{"formula": "Li2Sn2Se3", "sg": "C2/m", "xc": "DFT-HSE06", "lattice constant a [Å]": 13.66, "lattice constant b [Å]": 4.287, "lattice constant c [Å]": 6.728, "density [g/cm³]": 4.655, "mean distance to the nearest neighbour [Å]": 2.576, "β of the conventional cell [°]": 117.9}